Calculated properties

monoclinic Li2BaGeSe3S in Cm | r²SCAN+rVV10 | main component Vzz of the EFG tensor at S 14.2 ×10²¹ V/m² | EFG asymmetry (S) 0.04 | S quadrupolar coupling constant CQ (absolute value) 23.8 MHz | highest pure quadrupole resonance frequency of sulfur 11.9 MHz
monoclinic Rb2LaThS4 in P2/m | r²SCAN+rVV10 | main component Vzz of the EFG tensor at La 5.55 ×10²¹ V/m² | EFG asymmetry (La) 0.09 | La quadrupolar coupling constant CQ (absolute value) 27.7 MHz | highest pure quadrupole resonance frequency of lanthanum 5.92 MHz | main component Vzz of the EFG tensor at Th 10.7 ×10²¹ V/m² | EFG asymmetry (Th) 0.25
orthorhombic NaLiY2F8 in Cmcm | r²SCAN | main component Vzz of the EFG tensor at Na 0.70 ×10²¹ V/m² | EFG asymmetry (Na) 0.84 | Na quadrupolar coupling constant CQ (absolute value) 1.76 MHz | highest pure quadrupole resonance frequency of sodium 0.977 MHz | main component Vzz of the EFG tensor at Li -0.197 ×10²¹ V/m² | EFG asymmetry (Li) 0.28
rhombohedral Sr6YSc(BO3)6 in R-3 | r²SCAN | main component Vzz of the EFG tensor at Sr -4.60 ×10²¹ V/m² | EFG asymmetry (Sr) 0.75 | Sr quadrupolar coupling constant CQ (absolute value) 33.9 MHz | highest pure quadrupole resonance frequency of strontium 5.39 MHz | main component Vzz of the EFG tensor at Y -2.84 ×10²¹ V/m² | EFG asymmetry (Y) 0.00
TiVPt2 in P4/mmm | r²SCAN | main component Vzz of the EFG tensor at Ti 0.19 ×10²¹ V/m² | EFG asymmetry (Ti) 0.94 | Ti quadrupolar coupling constant CQ (absolute value) 1.13 MHz | highest pure quadrupole resonance frequency of titanium 0.220 MHz | main component Vzz of the EFG tensor at V -2.55 ×10²¹ V/m² | EFG asymmetry (V) 0.30
cubic NaHoPd6O8 in Pm-3 | r²SCAN | main component Vzz of the EFG tensor at Na 0.00 ×10²¹ V/m² | main component Vzz of the EFG tensor at Ho 0.00 ×10²¹ V/m² | main component Vzz of the EFG tensor at O -11.8 ×10²¹ V/m² | EFG asymmetry (O) 0.00 | O quadrupolar coupling constant CQ (absolute value) 7.32 MHz | highest pure quadrupole resonance frequency of oxygen 2.20 MHz
tetragonal Mg2Au3Sn in P4/mmm | r²SCAN | main component Vzz of the EFG tensor at Mg 0.42 ×10²¹ V/m² | EFG asymmetry (Mg) 0.00 | Mg quadrupolar coupling constant CQ (absolute value) 2.04 MHz | highest pure quadrupole resonance frequency of magnesium 0.612 MHz | main component Vzz of the EFG tensor at Sn -9.78 ×10²¹ V/m² | EFG asymmetry (Sn) 0.00
cubic Sr6Sb2ON in Fm-3m | r²SCAN+rVV10 | main component Vzz of the EFG tensor at Sr -14.3 ×10²¹ V/m² | EFG asymmetry (Sr) 0.00 | Sr quadrupolar coupling constant CQ (absolute value) 105 MHz | highest pure quadrupole resonance frequency of strontium 17.6 MHz | main component Vzz of the EFG tensor at Sb 0.00 ×10²¹ V/m² | main component Vzz of the EFG tensor at O 0.00 ×10²¹ V/m²
tetragonal Ba2Pt3AuSb4 in P-4m2 | r²SCAN+rVV10 | main component Vzz of the EFG tensor at Ba -1.52 ×10²¹ V/m² | EFG asymmetry (Ba) 0.34 | Ba quadrupolar coupling constant CQ (absolute value) 8.65 MHz | highest pure quadrupole resonance frequency of barium 4.41 MHz
monoclinic TlCaGeBr5 in C2/c | r²SCAN+rVV10 | main component Vzz of the EFG tensor at Ge -3.87 ×10²¹ V/m² | EFG asymmetry (Ge) 0.19 | Ge quadrupolar coupling constant CQ (absolute value) 18.4 MHz | highest pure quadrupole resonance frequency of germanium 3.05 MHz
rhombohedral Zr2Nb3W in R-3m | r²SCAN | main component Vzz of the EFG tensor at Zr 2.13 ×10²¹ V/m² | EFG asymmetry (Zr) 0.00 | Zr quadrupolar coupling constant CQ (absolute value) 9.06 MHz | highest pure quadrupole resonance frequency of zirconium 2.72 MHz | main component Vzz of the EFG tensor at Nb 4.31 ×10²¹ V/m² | EFG asymmetry (Nb) 0.77
Cu3Au4Al in I4/mmm | r²SCAN | main component Vzz of the EFG tensor at Al 0.06 ×10²¹ V/m² | EFG asymmetry (Al) 0.00 | Al quadrupolar coupling constant CQ (absolute value) 0.201 MHz | highest pure quadrupole resonance frequency of aluminum 0.060 MHz
trigonal BaMgAu2Al2 in P-3m1 | r²SCAN | main component Vzz of the EFG tensor at Ba -9.22 ×10²¹ V/m² | EFG asymmetry (Ba) 0.00 | Ba quadrupolar coupling constant CQ (absolute value) 52.6 MHz | highest pure quadrupole resonance frequency of barium 26.3 MHz | main component Vzz of the EFG tensor at Mg 0.79 ×10²¹ V/m² | EFG asymmetry (Mg) 0.00
tetragonal La2YAs2 in P4/mbm | r²SCAN+rVV10 | main component Vzz of the EFG tensor at La -8.44 ×10²¹ V/m² | EFG asymmetry (La) 0.46 | La quadrupolar coupling constant CQ (absolute value) 42.0 MHz | highest pure quadrupole resonance frequency of lanthanum 8.82 MHz | main component Vzz of the EFG tensor at Y -0.89 ×10²¹ V/m² | EFG asymmetry (Y) 0.00
rhombohedral Sr2Fe3Sb(PO4)6 in R3 | r²SCAN+U | main component Vzz of the EFG tensor at Sb -1.45 ×10²¹ V/m² | EFG asymmetry (Sb) 0.00 | Sb quadrupolar coupling constant CQ (absolute value) 19.0 MHz | highest pure quadrupole resonance frequency of antimony 5.70 MHz
Mg3Ag3AuZn2 in P-62m | r²SCAN | main component Vzz of the EFG tensor at Zn 2.11 ×10²¹ V/m² | EFG asymmetry (Zn) 0.00 | Zn quadrupolar coupling constant CQ (absolute value) 6.24 MHz | highest pure quadrupole resonance frequency of zinc 1.87 MHz
hexagonal Co2SbTe2 in P63/mmc | r²SCAN+rVV10 | main component Vzz of the EFG tensor at Co -0.54 ×10²¹ V/m² | EFG asymmetry (Co) 0.00 | Co quadrupolar coupling constant CQ (absolute value) 5.44 MHz | highest pure quadrupole resonance frequency of cobalt 1.17 MHz | main component Vzz of the EFG tensor at Sb 16.3 ×10²¹ V/m² | EFG asymmetry (Sb) 0.00
ZrCo2Zn20 in Fd-3m | r²SCAN | main component Vzz of the EFG tensor at Zr 0.00 ×10²¹ V/m² | main component Vzz of the EFG tensor at Co -4.25 ×10²¹ V/m² | EFG asymmetry (Co) 0.00 | Co quadrupolar coupling constant CQ (absolute value) 43.2 MHz | highest pure quadrupole resonance frequency of cobalt 9.25 MHz
monoclinic MgIrGa2 in P21/c | r²SCAN | main component Vzz of the EFG tensor at Mg -1.40 ×10²¹ V/m² | EFG asymmetry (Mg) 0.23 | Mg quadrupolar coupling constant CQ (absolute value) 6.72 MHz | highest pure quadrupole resonance frequency of magnesium 2.00 MHz
orthorhombic Rb4PbP2S8 in Ibam | r²SCAN+rVV10 | main component Vzz of the EFG tensor at Pb -8.43 ×10²¹ V/m² | EFG asymmetry (Pb) 0.70 | main component Vzz of the EFG tensor at P 1.15 ×10²¹ V/m² | EFG asymmetry (P) 0.31
monoclinic PdZn11In in C2/m | r²SCAN | main component Vzz of the EFG tensor at Pd 4.43 ×10²¹ V/m² | EFG asymmetry (Pd) 0.45 | Pd quadrupolar coupling constant CQ (absolute value) 70.6 MHz | highest pure quadrupole resonance frequency of palladium 20.4 MHz | main component Vzz of the EFG tensor at In -6.17 ×10²¹ V/m² | EFG asymmetry (In) 0.58
monoclinic Na5Mg2Tl4 in P2/m | r²SCAN | main component Vzz of the EFG tensor at Mg 0.55 ×10²¹ V/m² | EFG asymmetry (Mg) 0.74 | Mg quadrupolar coupling constant CQ (absolute value) 2.63 MHz | highest pure quadrupole resonance frequency of magnesium 0.725 MHz
cubic TaSeAt in F-43m | r²SCAN+rVV10 | main component Vzz of the EFG tensor at At -37.7 ×10²¹ V/m² | EFG asymmetry (At) 0.07
triclinic Cu6OF11 in P1 | r²SCAN | main component Vzz of the EFG tensor at O -16.6 ×10²¹ V/m² | EFG asymmetry (O) 0.68 | O quadrupolar coupling constant CQ (absolute value) 10.3 MHz | highest pure quadrupole resonance frequency of oxygen 2.86 MHz
orthorhombic LiBaMnO3 in Cmcm | r²SCAN+U | main component Vzz of the EFG tensor at Li 0.048 ×10²¹ V/m² | EFG asymmetry (Li) 0.71 | Li quadrupolar coupling constant CQ (absolute value) 0.047 MHz | highest pure quadrupole resonance frequency of lithium 0.025 MHz | main component Vzz of the EFG tensor at Ba 19.3 ×10²¹ V/m² | EFG asymmetry (Ba) 0.09
tetragonal EuMnNH2 in P4/mmm | r²SCAN | main component Vzz of the EFG tensor at Mn -6.98 ×10²¹ V/m² | EFG asymmetry (Mn) 0.03 | Mn quadrupolar coupling constant CQ (absolute value) 55.7 MHz | highest pure quadrupole resonance frequency of manganese 16.7 MHz | main component Vzz of the EFG tensor at N 0.93 ×10²¹ V/m² | EFG asymmetry (N) 0.00
rhombohedral CaCr4S8 in R-3m | r²SCAN | main component Vzz of the EFG tensor at Ca -1.54 ×10²¹ V/m² | EFG asymmetry (Ca) 0.00 | Ca quadrupolar coupling constant CQ (absolute value) 1.51 MHz | highest pure quadrupole resonance frequency of calcium 0.325 MHz
TaCo2B2 in P21/m | r²SCAN | main component Vzz of the EFG tensor at Ta 9.72 ×10²¹ V/m² | EFG asymmetry (Ta) 0.26 | Ta quadrupolar coupling constant CQ (absolute value) 745 MHz | highest pure quadrupole resonance frequency of tantalum 159 MHz
Er2Cr2C3 in C2/m | r²SCAN | main component Vzz of the EFG tensor at Cr 1.48 ×10²¹ V/m² | EFG asymmetry (Cr) 0.39 | Cr quadrupolar coupling constant CQ (absolute value) 5.37 MHz | highest pure quadrupole resonance frequency of chromium 2.75 MHz
orthorhombic La3Co2Sn7 in Cmmm | r²SCAN | main component Vzz of the EFG tensor at Co -3.01 ×10²¹ V/m² | EFG asymmetry (Co) 0.01 | Co quadrupolar coupling constant CQ (absolute value) 30.6 MHz | highest pure quadrupole resonance frequency of cobalt 6.55 MHz
tetragonal Rh5CuGa4 in P4/mmm | r²SCAN | main component Vzz of the EFG tensor at Cu 1.24 ×10²¹ V/m² | EFG asymmetry (Cu) 0.00 | Cu quadrupolar coupling constant CQ (absolute value) 6.60 MHz | highest pure quadrupole resonance frequency of copper 3.30 MHz
trigonal Nb3SeI4Cl3 in P3m1 | r²SCAN+rVV10 | main component Vzz of the EFG tensor at Nb -8.84 ×10²¹ V/m² | EFG asymmetry (Nb) 0.06 | Nb quadrupolar coupling constant CQ (absolute value) 68.4 MHz | highest pure quadrupole resonance frequency of niobium 11.4 MHz | main component Vzz of the EFG tensor at Se -3.96 ×10²¹ V/m² | EFG asymmetry (Se) 0.00